r2SCAN run on GeLa2Ru2 [C2/c, no. 15] finished: Drude plasma frequency = 1.48 eV, root mean square (RMS) electron velocity on the Fermi surface = 2.36 ×10⁵ m/s, λ × ρ0 = 60.2 ×10⁻¹⁶ Ω m², smallest principal plasma frequency = 1.42 eV, ωp,max = 1.55 eV, ρ × λ (best axis) = 53.3 ×10⁻¹⁶ Ω m²
r2SCAN run on Ba3Zn4 [Cmcm, no. 63] finished: Drude plasma frequency = 2.40 eV, root mean square (RMS) electron velocity on the Fermi surface = 3.15 ×10⁵ m/s, λ × ρ0 = 28.4 ×10⁻¹⁶ Ω m², smallest principal plasma frequency = 2.15 eV, ωp,max = 2.81 eV, ρ × λ (best axis) = 22.0 ×10⁻¹⁶ Ω m²
r2SCAN run on AuCu6Pd3 [P2_1/m, no. 11] finished: Drude plasma frequency = 5.78 eV, root mean square (RMS) electron velocity on the Fermi surface = 7.56 ×10⁵ m/s, λ × ρ0 = 11.9 ×10⁻¹⁶ Ω m², smallest principal plasma frequency = 5.54 eV, ωp,max = 6.17 eV, ρ × λ (best axis) = 11.0 ×10⁻¹⁶ Ω m²
r2SCAN run on Co2AsTe [P-6m2] finished: Drude plasma frequency = 4.31 eV, root mean square (RMS) electron velocity on the Fermi surface = 4.73 ×10⁵ m/s, λ × ρ0 = 14.4 ×10⁻¹⁶ Ω m², smallest principal plasma frequency = 4.15 eV, ωp,max = 4.38 eV, ρ × λ (best axis) = 13.8 ×10⁻¹⁶ Ω m²
r2SCAN run on Ni9Si2Zn [P4/mmm, no. 123] finished: Drude plasma frequency = 2.97 eV, root mean square (RMS) electron velocity on the Fermi surface = 2.43 ×10⁵ m/s, λ × ρ0 = 16.1 ×10⁻¹⁶ Ω m², smallest principal plasma frequency = 2.54 eV, ωp,max = 3.16 eV, ρ × λ (best axis) = 14.7 ×10⁻¹⁶ Ω m²
r2SCAN+rVV10 run on CaBi [P4/mmm] finished: Drude plasma frequency = 6.58 eV, root mean square (RMS) electron velocity on the Fermi surface = 12.5 ×10⁵ m/s, λ × ρ0 = 14.4 ×10⁻¹⁶ Ω m², smallest principal plasma frequency = 2.39 eV, ωp,max = 7.88 eV, ρ × λ (best axis) = 10.1 ×10⁻¹⁶ Ω m²
r2SCAN+U run on Ba2CoO6Ru [I4/mmm, no. 139] finished: Drude plasma frequency = 1.42 eV, root mean square (RMS) electron velocity on the Fermi surface = 1.73 ×10⁵ m/s, λ × ρ0 = 45.3 ×10⁻¹⁶ Ω m², smallest principal plasma frequency = 0.99 eV, ωp,max = 2.03 eV, ρ × λ (best axis) = 27.6 ×10⁻¹⁶ Ω m²
r2SCAN run on AlLiMgPt [F-43m, no. 216] finished: Drude plasma frequency = 7.65 eV, root mean square (RMS) electron velocity on the Fermi surface = 10.4 ×10⁵ m/s, λ × ρ0 = 8.94 ×10⁻¹⁶ Ω m²